Simulation summary

Q: What does PBEsol give for a single Co adatom at a close-packed step on the Cu(100) surface (remark: the same calculation in r2SCAN+rVV10 missed its lab check on metal adatoms)?
A: The adatom adsorption energy at the lower step edge, referenced to the isolated atom (negative if bound) is -4.226 eV.

Task: estimate the r2SCAN+rVV10 result for the Ir monomer at an A step (square microfacet) on Co(0001) (remark: this method missed its lab check on metal adatoms).
Answer: adatom adsorption energy at the lower step edge, referenced to the isolated atom (negative if bound) -6.887 eV